Simulation summary

[PET-OMat-S (machine-learned potential)] Be2PdZnAl2 [Pm]: volume per atom = 15 Å3/atom